Calculated properties

| compound | symmetry | system | functional | remark | result | lab value |
|---|---|---|---|---|---|---|
| YZnAsO | P4/nmm | - | r²SCAN+rVV10 | - | volume per atom 17.0 A^3/atom | - |
| Zr5Te | C2/m | - | DFT (r2SCAN) | - | D_calc 7.06 g/cm³; formation energy with respect to competing phases 132 meV per atom; E_coh 5.37 eV/atom; Fermi-level density of states 0.93 per eV per atom | - |
| Er3CuSiS7 | P6_3 | - | r²SCAN+rVV10 | - | D_calc 5.85 g/cm³; formation energy with respect to competing phases -36 meV per atom | density 5.785 g/cm³ (hexagonal, calculated from X-ray cell) |
| AgCuCdSiS4 | Pc | - | a learned potential, on slabs that it relaxed and DFT didn't | - | mean surface energy γ of the equilibrium morphology (slabs relaxed by ML force field, not by DFT) 0.47 J m⁻²; surface area share of the dominant form in the equilibrium morphology (slabs relaxed by ML potential, not DFT) 43 %; Wulff shape flatness (MLIP-relaxed slabs, no DFT relaxation) 1.49; elongation of the Wulff polyhedron based on surface slabs relaxed by a machine-learned force field instead of DFT 1.46; Wulff shape sphericity (MLIP-relaxed slabs, no DFT relaxation) 0.851 | - |
| NaCuZnGa3 | C2/m | (0 1 0) slab | RPBE | relaxed again to a volume 9% larger than its try's | Ead of N using RPBE 0.53 eV | - |
| Hf2GeSi3 | C2221 | - | DFT (r2SCAN) | - | volume per atom 16.4 A^3/atom | - |
| La2Ru | Pnma | - | DFT (r2SCAN) | - | elongation of the equilibrium crystal habit 1.13; flatness of the minimum-surface-energy crystal shape 1.05; proportion of the equilibrium particle surface occupied by the dominant facet type 23 %; weighted surface energy of the Wulff shape 0.82 J m⁻²; energy of formation of a 5 nm nanocrystal -0.140 eV/atom; sphericity (Wulff construction) 0.95 | - |
| murdochite-type Ni6MnO8 | Fm-3m | - | hybrid DFT (HSE06) | - | calculated lowest direct bandgap 3.67 eV | - |
| MgZn2-type ZrTc2 | - | (10-12) slab | DFT (PBEsol) | - | surface energy per unit area 2.77 J m⁻² | - |
| W7TeO24 | P1 | neutral O vacancy | DFT (r2SCAN) | - | change in net magnetic moment per vacancy 0.00 μB | - |
| Ba2Zn3Si | Fmmm | - | DFT (r2SCAN) | - | enthalpy of formation -0.32 eV/atom | - |
| Be2PbSnP4 | I-4 | (2 1 3) slab | DFT (r2SCAN) | - | surface energy per unit area 0.84 J m⁻² | - |
| realgar (tetraarsenic tetrasulfide) | P2_1/c | Ga_i center | the study of a defect (r²SCAN+rVV10, against HSE06's band edges) | - | ΔEf of the defect at midgap under optimal growth conditions for its formation 2.66 eV; midgap interstitial formation energy E_form relative to the elemental phase 1.11 eV | - |
| Y7GaCr8Te8O48 | P-1 | - | r²SCAN+U | - | D_calc 5.55 g/cm³; formation energy with respect to competing phases 24 meV per atom | - |
| Fe32O35 | P1 | - | r²SCAN+U | - | net magnetic moment μ 0.00 μB/atom | - |
| ZrMnRh2 | P4/mmm | - | DFT (r2SCAN) | - | net magnetic moment μ 1.18 μB/atom | - |